First-principles data

formula; symmetry; system; theory; result
BiSb2GaSe6; -; neutral vacant antimony site (Va_Sb) (5-fold site) in a sheet, calculated in a cell of 20 atoms; GAM; "net spin moment of the cell 1 μB; largest spin moment on one atom 0.260 μB"
Mg5Rh6Cu(001); Immm; t_film = 19.4 Å; r2SCAN; surface energy 1.72 J/m2